Calculated properties

rhombohedral Y2Pt3Cu (R-3m, no. 166)
functional: PBEsol
room-temperature resistivity: 26 micro-ohm cm

trigonal Cd2Hg3Zn3S8 (P3m1, no. 156)
functional: HSE06
calculated band-gap energy: 1.3 eV